First-principles data

r²SCAN run on GaNb3O9 (space group Pmc21), element: O finished: average screening contribution to the O 1s shift = 1.23 eV
r²SCAN run on titanium iridium oxide Ti₃IrO (space group Cmcm), element: O finished: average screening contribution to the O 1s shift = 0.57 eV
r²SCAN run on tin niobium oxide Sn₂Nb₂O₇ (space group C2/m) finished: average screening contribution to the O 1s shift = 1.01 eV
r²SCAN run on magnesium vanadium oxide Mg₄VO₅ (space group C2/m), element: O finished: average screening contribution to the O 1s shift = 2.17 eV
r²SCAN run on wadsleyite (Mg2SiO4) (space group Imma), element: O finished: average screening contribution to the O 1s shift = 2.85 eV
r²SCAN run on Cu5O2(AsO4)2 (space group P-1) finished: average screening contribution to the O 1s shift = 1.34 eV
r²SCAN run on lutetium pyrosilicate (space group C2/m), element: O finished: average screening contribution to the O 1s shift = 2.59 eV